[v2-sregTM] W3Au [Pm-3n], +1.6% uniaxial strain along [111]: calculated band gap = 0.0 eV